First-principles data

La2GeBr2 (C2/m) / r2SCAN+D3(BJ) / volume per atom: 33.4 A^3/atom
Ga₆Se₅S (Cm), two-dimensional crystal, 1 ML / rVV10 / cleaving energy: 0.33 J/m²
SrLi₂Na₂P₂ (R3̄m), Ni at the Li position (NiLi), 1 in every 14 substituted / RS-DDH (remark: doubtful) / computed largest gap near E_F: 1.787 eV / computed energy of the lowest unoccupied state relative to the highest occupied state: 1.787 eV
tungsten digermanide(101) slab (I4/mmm), 12.3-Å-thick slab / r²SCAN / γ_surf: 1.52 J/m²
Ga₂AgRhLa(100) slab (P4/nmm), 8.6-Å-thick slab / GGA-PBEsol / electronic DOS in a window of about ±0.2 eV centered on the Fermi energy: 0.714 states/eV per atom
Cu₅Pt₇ (Pmm2), neutral Pt vacancy (VPt) (site 5 of 5), 36-atom simulation cell / GGA-PBEsol / electronic DOS in a window of about ±0.4 eV centered on the Fermi energy: 0.778 states/eV per atom
TiFe2Si (Fm-3m), (110) surface, 9.9 Å film / BEEF-vdW / γ_surf: 2.80 J/m²
GaMgAu₂Y₄ (C2/m) / GGA-PBEsol / volume per atom: 23.3 A^3/atom
C40 TiSi2 (P6222) / vdW-DF2 / electronic DOS in a window of about ±0.2 eV centered on the Fermi energy: 0.433 states/eV per atom
ZnRh₂Sr, slab cut parallel to the (112̄0) plane, thickness: approx. 11 Å, indexing: ordered cell, substitution: Ir for outermost Rh / r²SCAN / electronic DOS in a window of about ±0.2 eV centered on the Fermi energy: 0.801 states/eV per atom
CdCs₂S₂ (Ibam), neutral S self-interstitial (Sᵢ), 50-atom host supercell, chemical potentials taken from the elemental phases / rMS-RPBEl (remark: doubtful: it includes the strain energy of another functional's geometry) / energy of formation: 0.57 eV
ZnIrLa(100) slab (Pnma), 10.6-Å-thick slab / r²SCAN / workfunction: 4.01 eV